Calculated properties

MgCrF5 (space group C2/c), with the lattice vectors of MnCrF5
functional: AK13
magnetic moment: 0.43 μB per atom

CuMoO4 (space group Cmcm), +1.6% uniaxial strain along [100]
functional: HSE03
magnetic moment: 0.17 μB per atom

BaSrMnZn2As2O2 (space group I4mm), biaxially strained by +0.5% in the (001) plane
functional: BEEF-vdW
magnetic moment: 0.54 μB per atom

Zr2Mn6B (space group Fm-3m), 120° spin structure
functional: WC
magnetic moment: 0.00 μB per atom

V2ZrS4Te2 (space group P-3m1), with the lattice vectors of Hf2ZrS4Te2
functional: rev-vdW-DF2
magnetic moment: 0.26 μB per atom

Rh5Co (space group P4/mmm)
functional: AM05
magnetic moment: 0.00 μB per atom

CrMnAs (space group P4/nmm)
functional: PBEsol
remark: doubtful
magnetic moment: 0.59 μB per atom

TaW2Co (space group Fm-3m)
functional: HSE06
remark: not the ground state
magnetic moment: 0.48 μB per atom

CoPd4Zn (space group P4/mmm), under 3 GPa pressure
functional: LDA
magnetic moment: 0.44 μB per atom

CrO (space group P42/mmc), biaxially strained by -1.6% in the (001) plane
functional: PBEsol+SOC
magnetic moment: 0.00 μB per atom

CoPtNi (space group P3m1), +1.5% biaxial strain in the (11-20) plane
functional: r²SCAN
magnetic moment: 0.98 μB per atom

MnPtCu2 (space group P4/mmm)
functional: HSE03
magnetic moment: 1.19 μB per atom

MnAt2 (space group C2/m)
functional: r²SCAN+rVV10
magnetic moment: 0.00 μB per atom

HfZrMoSe6 (space group R3)
functional: r²SCAN+D3(BJ)
magnetic moment: 0.22 μB per atom

CrInTe4 (space group P2/m), -4.5% uniaxial deformation along [010]
functional: LDA
magnetic moment: 0.00 μB per atom

TiNbMn2 (space group P4/mmm)
functional: MGGAC
magnetic moment: 0.14 μB per atom

Cr4ZrSe8 (space group P-3m1), biaxially strained by +0.75% in the (0001) plane
functional: PBEsol
magnetic moment: 0.83 μB per atom

ordered VSnS3.5Se0.5 (space group P3m1)
functional: PBEsol+SOC
magnetic moment: 0.17 μB per atom

PuGa2 (space group P6/mmm), biaxially strained by +0.75% in the (11-20) plane
functional: mTASK
magnetic moment: 2.03 μB per atom

FeCo3Pt (space group P21/m), biaxially strained by -0.75% in the (001) plane
functional: HSE06
magnetic moment: 1.90 μB per atom

FeIr3 (space group Pm-3m), with the lattice vectors of UIr3
functional: LDA
magnetic moment: 0.85 μB per atom

Ti8Co7Ir (space group I4/mmm), at 12 GPa
functional: PBEsol
magnetic moment: 0.27 μB per atom

SrBiFeSnO6 (space group R3)
functional: HSE06
remark: not the ground state
magnetic moment: 0.50 μB per atom

Ti2ReIr2CoAl2 (space group P-4m2)
functional: HSE06
magnetic moment: 0.10 μB per atom

CoNi3Cu2 (space group P3m1), +1.2% uniaxial deformation along [11-20]
functional: PBEsol
magnetic moment: 0.53 μB per atom

MoFeIr2 (space group Pmmm), with the lattice vectors of CrFeIr2
functional: AM05
magnetic moment: 0.50 μB per atom

HfNbVTe6 (space group P3m1)
functional: rev-vdW-DF2
magnetic moment: 0.14 μB per atom

MnAg2Sn (space group Fm-3m), on the lattice of MnPd2Sn
functional: PBEsol
magnetic moment: 0.98 μB per atom

H4CoO2Br2 (space group C2/m)
functional: PBEsol
magnetic moment: 0.33 μB per atom

PtAu2Fe4 (space group Cmmm)
functional: r²SCAN
magnetic moment: 1.74 μB per atom

VCuCd2 (space group P4/mmm)
functional: PBEsol
magnetic moment: 0.00 μB per atom

WCr2PtC (space group P4/mmm), with the lattice vectors of WCr2PtN
functional: HSE03
magnetic moment: 0.00 μB per atom